Simulation summary

compound; space group; case; theory; remark; result
hexagonal La₂O₃; -; Hf-on-La substitution complexed with a H interstitial defect; r2SCAN; -; E(+2/0) - E_VBM 2.60 eV
(001) EuRu₂Si₂ surface; I4/mmm, tetragonal; half a plane of Eu termination above Si; r2SCAN; -; mean of the two principal surface stresses (tension positive) 0.0 N/m
α-Al₂O₃; R3̄c, rhombohedral; Sb-on-Al substitution, growth conditions most conducive to defect formation; r2SCAN with HSE06 band edges; further charges may be stable; "formation energy (charge +2, Fermi level at VBM) -4.29 eV; formation energy (charge +1, Fermi level at VBM) 0.00 eV; formation energy (charge 0, Fermi level at VBM) 4.18 eV; formation energy (charge -1, Fermi level at VBM) 11.16 eV; formation energy (charge -2, Fermi level at VBM) 18.36 eV; formation energy (charge -3, Fermi level at VBM) 27.34 eV"
beta-Ga₂O₃; -; Zr-on-Ga substitution complexed with the O self-interstitial; HSE06; -; "total magnetic moment in charge state +2 1 μ_B; total magnetic moment in charge state +1 0 μ_B; total magnetic moment in charge state -1 0 μ_B"